{"formula": "ordered TiS0.5Se0.5Te", "sg": "No. 156", "xc": "DFT-LDA", "density of states within about 0.2 eV of the Fermi energy [states/eV per atom]": 0.427}
{"formula": "A15 V3Au", "case": "+1.6% biaxial strain in the (110) plane", "xc": "AM05", "density of states within about 0.2 eV of the Fermi energy [states/eV per atom]": 1.787}
{"formula": "BaCuSn", "sg": "No. 194", "xc": "HSEsol+SOC", "density of states within about 0.2 eV of the Fermi energy [states/eV per atom]": 0.554}
{"formula": "Sn2GePb5", "sg": "No. 6", "case": "+4.5% biaxial strain in the (001) plane, other dimensions held", "xc": "DFT (PBEsol)", "density of states within about 0.2 eV of the Fermi energy [states/eV per atom]": 0.285, "E_strained − E_unstrained [meV per atom]": 33.40, "mean in-plane stress σ∥ (positive = tensile) [GPa]": 2.860}
{"formula": "Sc3IrGaAl2Ge2", "sg": "No. 38", "xc": "rSCAN", "density of states within about 0.2 eV of the Fermi energy [states/eV per atom]": 0.260}
{"formula": "LaIrPt", "sg": "No. 187", "xc": "HSE06 hybrid DFT", "density of states within about 0.2 eV of the Fermi energy [states/eV per atom]": 0.318, "mean magnitude of the group velocity on the Fermi surface [10⁵ m/s]": 2.710}
{"formula": "Ba2NiZnAs2", "sg": "P-6m2", "xc": "r2SCAN meta-GGA", "density of states within about 0.2 eV of the Fermi energy [states/eV per atom]": 0.549, "ħω_p (directional average) [eV]": 2.713, "basal-plane Drude plasma energy ħω_p [eV]": 3.135, "product of resistivity and electron mean free path, averaged over directions [10⁻¹⁶ Ω m²]": 24.43, "basal-plane ρλ [10⁻¹⁶ Ω m²]": 19.54}
{"formula": "InGa3NSb3", "sg": "No. 8", "xc": "r2SCAN meta-GGA", "density of states within about 0.2 eV of the Fermi energy [states/eV per atom]": 0.357}